First-principles data

formula  symmetry  case  method  remark  Voronoi spin population of the atom [electrons]
4H-SiC  P63mc  Be on Si's site, 4H polytype, charge 0, spin 1, on the hexagonal site of Si, about Cs symmetry, nucleus: Si with 4 C at 1.87 to 1.90 Å, 1.87 Å from the atom with the most spin, mean of 2 alike, the lower in isotropic coupling's size of 2 such  PBEsol on HSE06 geometries  -  0.011
hafnium zirconium oxide HfZrO4  Pc  pair made of a gallium-for-hafnium substitution and a titanium-for-hafnium substitution, polar orthorhombic phase, Hf and Zr in alternate (001) planes, charge 0, spin 1/2, about C1 symmetry, nucleus: Hf with 7 O at 2.10 to 2.28 Å, 3.5 Å from the atom with the most spin  r²SCAN on HSE06 geometries  a lower, rearranged state exists  -0.004
c-Si  -  pair made of a substitutional bismuth atom and a substitutional platinum atom, charge 0, spin 1/2, about Cs symmetry, nucleus: Si with 4 Si at 2.35 to 2.36 Å, 3.47 Å from the atom with the most spin  PBEsol on HSE06 geometries  the ground state is unsure  0.030
m-HfO2  -  pair made of a lanthanum-for-hafnium substitution and a niobium-for-hafnium substitution, charge +2, spin 1, about C1 symmetry, nucleus: La with 7 O at 2.31 to 2.43 Å, part of the defect, 4.3 Å from the atom with the most spin  PBEsol on HSE06 geometries  -  0.032
monoclinic ZrO2  P21/c  Ru on Zr's site, charge +1, spin 3/2, about C1 symmetry, nucleus: Ru with 6 O at 1.87 to 2.06 Å, part of the defect and with the most spin  PBEsol on HSE06 geometries  -  1.914
zinc-blende GaP  -  pair made of a zinc-for-gallium substitution and interstitial hydrogen, charge -1, spin 1/2, about Cs symmetry, nucleus: Ga with 4 P at 2.36 Å, 3.89 Å from the atom with the most spin  PBEsol on HSE06 geometries  this charge is never the stable one  0.021
hexagonal La2O3  P-3m1  Zr on La's site next to interstitial H, charge +1, spin 1/2, about C1 symmetry, nucleus: La with 7 O at 2.33 to 2.94 Å and 1 H at 2.71 Å, 2.71 Å from the atom with the most spin  r²SCAN on HSE06 geometries  this charge is never the stable one  0.035